Computed values

Q: What does ωB97M-V//r2SCAN+rVV10 give for the reaction Ru(PhEt)(Et-chd·H)* + H2 → RuH(PhEt)* + Et-chd·H2 on β-Si3N4(0001) with 6.0 OH and 6.0 NH per nm², carrying the product of O-H* + Ru(PhEt)(Et-chd) → O-Ru(PhEt)(Et-chd·H)* (simulation cell cross-section 1.50 nm²) (remark: not checked against measurements; the slab has a lower form)?
A: The ΔEr for forming the adsorbed products from the non-interacting reactants is 0.62 eV, the reaction energy from the separated reactants to the separated products is 0.76 eV and the desorption energy of the gaseous by-product is 0.13 eV.

Q: What does r2SCAN+rVV10 give for (cyclopentadienyl)tris(dimethylamido)hafnium adsorbed on a full inhibitor layer of benzotriazole (bound by benzotriazole + OH* → C6H4N3* + H2O; 4.2 per nm²), less one molecule per cell, on amorphous HfO₂ film surface with an areal OH density of 6.7/nm² (simulation cell cross-section 1.19 nm²) (remark: not checked against measurements; one patch of a glass that a learned potential made)?
A: The adsorption energy for molecular (undissociated) adsorption, negative if favorable is -0.82 eV.

Q: What does HSE06-D3(BJ)//r2SCAN+rVV10 give for the reaction O-H* + AsH3 → O-AsH2* + H2 (with that O pulled off the surface in the product's settled form, so that the unit has no bond to the surface) on amorphous Al₂O₃ film surface with an areal OH density of 7.2/nm² (simulation cell cross-section 1.11 nm²) (remark: not checked against measurements; a product has no bond to the surface, and might desorb; includes a surface proton's move; one patch of a glass that a learned potential made; the slab has a lower form)?
A: The ΔEr for forming the adsorbed products from the non-interacting reactants is 0.44 eV, the reaction energy from the separated reactants to the separated products is 0.59 eV, the overall energy change from isolated reactants to isolated products (with annealing of the surface) is 0.27 eV and the desorption energy of the gaseous by-product is 0.15 eV.

Q: What does optB88-vdW//r2SCAN+rVV10 give for the reaction Ru(EtCp)2 → C14H17Ru* + H* (by C-H scission; Ru(EtCp)2 = bis(ethylcyclopentadienyl)ruthenium) at a full inhibitor layer of acetic acid (bound by AcOH → C2H3O2* + ½ H2; 6.8 per nm²), less one molecule per cell, on bare cobalt(0001) (simulation cell cross-section 1.47 nm²) (remark: not checked against measurements)?
A: The ΔE‡ (from the adsorbed state) is 1.28 eV.

Task: estimate the transition-state theory on optB88-vdW//r2SCAN+rVV10 result for the reaction C5H14NSi* → CH2* + C4H12NSi* at a full inhibitor layer of (dimethylamino)trimethylsilane (bound by SiMe3(NMe2) → SiC5H14N* + ½ H2; 1.9 per nm²) on bare copper(110) (simulation cell cross-section 1.08 nm²) (remark: r2SCAN+rVV10 missed its lab check on layers' densities and losses; faster ways of decomposing weren't searched; the product can fall back, so it assumes a further step that takes 1 s; the products may lie far above their lowest places; the saddle may be that of another motion; with estimated vibrations).
Answer: log10 of the net rate per site in s⁻¹ at 150 °C, ignoring competing reactions -14.2, log10 of the net rate per site in s⁻¹ at 250 °C, ignoring competing reactions -11.5, log10 of the net rate per site in s⁻¹ at 350 °C, ignoring competing reactions -9.6 and log10 of the net rate per site in s⁻¹ at 450 °C, ignoring competing reactions -8.3

Q: What does rev-vdW-DF2//r2SCAN+rVV10 give for bis(ethylbenzene)molybdenum adsorbed on a full inhibitor layer of butanethiol (bound by BuSH → C4H9S* + ½ H2; 6.1 per nm²) on bare W(110) (1.48 nm² cell) (remark: not checked against measurements; a structure isn't fully relaxed)?
A: The adsorption energy for molecular (undissociated) adsorption, negative if favorable is -0.49 eV.

Q: What does transition-state theory on r2SCAN+rVV10 give for (1-ethyl-1,4-cyclohexadiene)(ethylbenzene)ruthenium adsorbed on α-cristobalite SiO2(101) with 4.9 Si-H per nm² (1.63 nm² cell) (remark: not checked against measurements)?
A: The Arrhenius activation energy of molecular desorption at 250 °C is 0.52 eV, the log10 of the attempt frequency for molecular desorption in s⁻¹ at 250 °C is 17.7, the log10 of the molecular desorption rate constant in s⁻¹ at 150 °C is 11.5 and the log10 of the molecular desorption rate constant in s⁻¹ at 250 °C is 12.7.

Q: What does transition-state theory on r2SCAN+rVV10 give for H2 adsorbed on amorphous MoO3 with 4.1 OH per nm² (a model of molybdenum's native oxide), carrying the product of Ru(PhEt)(Et-chd) → Ru(PhEt)* + Et-chd (supercell area 1.46 nm², p_gas = 10 Pa) (remark: not checked against measurements; a structure isn't fully relaxed; includes a rearrangement of the surface; its electronic state is in doubt; one patch of a glass that a learned potential made; the precursor's own reaction is doubtful)?
A: The log10 of the equilibrium fractional coverage by the intact molecule at 250 °C, ignoring reactions is -9.4.

Q: What does optB88-vdW//r2SCAN+rVV10 give for the reaction Ru(acac)2(CO)2 → Ru(acac)(CO)2* + acac* (Ru(acac)2(CO)2 = bis(acetylacetonato)dicarbonylruthenium) on clean TiN(100) (simulation cell cross-section 1.78 nm²) (remark: r2SCAN+rVV10 missed its lab check on barriers; from a constrained structure, not a true saddle; the adsorbed molecule has a nearly broken bond)?
A: The ΔE‡ (from the adsorbed state) is 3.46 eV.

Task: estimate the optB88-vdW//r2SCAN+rVV10 result for the reaction Ge-H* + MoOCl4 → Ge-Cl* + MoHOCl3 on H/Si₀.₅Ge₀.₅(100)-(2×1) (two H per dimer, one on each atom) (simulation cell cross-section 1.22 nm²) (remark: r2SCAN+rVV10 missed its lab check on barriers; an electron probably moves on adsorption; one random arrangement of the alloy).
Answer: ΔE‡ (from the adsorbed state) 0.80 eV

Q: What does transition-state theory on optB88-vdW//r2SCAN+rVV10 give for the reaction C5H13O2Si* + H* → C3H8 + C2H6O2Si* at a full inhibitor layer of trimethoxy(propyl)silane (bound by Si(nPr)(OMe)3 + H* → SiC5H13O2* + CH4O; 2.0 per nm²) on amorphous WO3 with 4.1 OH per nm² (a model of tungsten's native oxide) (1.46 nm² cell) (remark: r2SCAN+rVV10 missed its lab check on layers' densities and losses; a higher saddle may lie on the way; a lower path may exist; one patch of a glass that a learned potential made; with estimated vibrations)?
A: The log10 of the forward rate coefficient in s⁻¹ at 250 °C is -6.7.

Task: estimate the transition-state theory on rev-vdW-DF2//r2SCAN+rVV10 result for the reaction Mo(MeCp)(CO)2(NO) → O* + C8H7MoNO2* (Mo(MeCp)(CO)2(NO) = dicarbonyl(methylcyclopentadienyl)(nitrosyl)molybdenum) at a full inhibitor layer of aniline (bound by aniline → C6H6N* + ½ H2; 2.6 per nm²) on bare molybdenum(110) (supercell area 1.54 nm², p_gas = 10 Pa) (remark: not checked against measurements; other bonds change too; the inhibitors move aside, over an unknown barrier; with estimated vibrations).
Answer: activation energy of the reaction from the adsorbed state, from the local Arrhenius slope at 250 °C 0.47 eV, log10 k_fwd (k_fwd in s⁻¹, adsorbed reactant) at 250 °C 5.1 and log10 of forward reaction events per site per second at 250 °C, disregarding the reverse reaction -3.7

Task: estimate the HSE06-D3(BJ)//r2SCAN+rVV10 result for the reaction O-[C6H11]* + MoO2Cl2 → O-MoOCl2(O[C6H11])* at a full inhibitor layer of 3-hexyne (bound by hexyne + H* → C6H11*; 2.8 per nm²) on native oxide of Co metal (wurtzite CoO(0001) model, 5.7 bridging OH groups per nm²) (simulation cell cross-section 1.40 nm²) (remark: not checked against measurements; an unconfirmed saddle; its electronic state is in doubt).
Answer: TS energy relative to separated reactants 0.95 eV and ΔE‡ (from the adsorbed state) 1.36 eV

Task: estimate the transition-state theory on r2SCAN+rVV10 result for H2 adsorbed on AlN(0001) with its topmost Al atoms 75% NH₂-capped and 25% NH₃-capped, following MoO₂Br₂ chemisorption via N-H* + MoO₂Br₂ → N-MoO₂Br* + HBr (simulation cell cross-section 1.00 nm²) (remark: not checked against measurements; the polar slab has an unscreened field; the precursor's own reaction is doubtful).
Answer: log10 of the attempt frequency for molecular desorption in s⁻¹ at 250 °C 12.6, log10 of the molecular desorption rate constant in s⁻¹ at 150 °C 12.7, log10 of the molecular desorption rate constant in s⁻¹ at 250 °C 12.7, log10 of the molecular desorption rate constant in s⁻¹ at 350 °C 12.7 and log10 of the molecular desorption rate constant in s⁻¹ at 450 °C 12.7

Q: What does transition-state theory on rev-vdW-DF2//r2SCAN+rVV10 give for the reaction Ru(tmm)(CO)3 → Ru(tmm)(CO)2* + CO* (Ru(tmm)(CO)3 = tricarbonyl(trimethylenemethane)ruthenium) at a full inhibitor layer of (tert-butyl)(dimethylamino)dimethylsilane (bound by SiMe2(tBu)(NMe2) → SiC8H20N* + ½ H2; 1.9 per nm²) on bare ruthenium(0001) (supercell area 1.57 nm², p_gas = 10 Pa) (remark: not checked against measurements; from a constrained structure, not a true saddle; the inhibitors move aside, over an unknown barrier; the rate leaves out the wait in a deeper state, so may be far too fast; the top may be a constrained point on the way into the layer; with estimated vibrations)?
A: The log10 k_fwd (k_fwd in s⁻¹, adsorbed reactant) at 250 °C is -4.1.

Q: What does HSE06-D3(BJ)//r2SCAN+rVV10 give for the reaction N-H* + MoO2Cl2 → N-MoO2Cl* + HCl at a full inhibitor layer of butanethiol (bound by BuSH + NH2* → C4H9S* + NH3; 3.4 per nm²), less one molecule per cell, on NH₂- and H-passivated Si(100)-(2×1) with one of each on every dimer and the NH₂ groups lined up on a single side of the row (simulation cell cross-section 1.18 nm²) (remark: not checked against measurements)?
A: The ΔEr for forming the adsorbed products from the non-interacting reactants is -0.20 eV and the reaction energy from the separated reactants to the separated products is 0.06 eV.